Simulation summary

Q: What does r²SCAN give for an O atom (bonded to 2 In and 2 Ga; 2.69 Å from the defect) at an O vacancy holding one H (charge -1; as H on metal; the missing O was bonded to 1 In, 1 Ga and 2 Zn; nearest metals Zn at 1.6 Å, Zn at 1.9 Å, Ga at 2.2 Å, In at 2.6 Å and Ga at 3.0 Å) in amorphous InGaZnO₄ quenched at 3 K/ps (remark: not checked against measurements; a learned potential made the glass; metals trap two of the electrons, and in HSE06 such forms are almost never as stable as charge +1; without the cell's charged background, about 0.2 eV higher per unit of positive charge; with the core hole its sign may differ)?
A: The initial-state O 1s core-level binding energy shift relative to the O average in the defect-free film is 0.07 eV and the initial-state oxygen 1s core-electron binding energy minus that of the same atom without the defect is -0.24 eV.